| compound | space group | functional | result | experiment |
|---|---|---|---|---|
| Cs6LaSc(AsO4)4 | P-3m1 | HSE06 | computed band gap 5.7 eV | - |
| SiSeS | I212121, #24 | r2SCAN+rVV10 | density 3.25 g/cm³; energy above competing phases 13 meV/atom; cohesive energy 4.15 eV/atom | SiSeS (phase not stated): density = 2.63 g/cm³ (orthorhombic, shock-synthesised) |
| dehydrated K-natrolite (K2Al2Si3O10) | - | r2SCAN | density 2.50 g/cm³; energy above competing phases 23 meV/atom; cohesive energy 6.03 eV/atom | - |
| AlN doped to 10^16.2 atoms/cm³ with magnesium and to 10^19 atoms/cm³ with indium (grown at 700 °C, anion share 1) | - | VASP (PBEsol) | acceptor level 0.253 eV | - |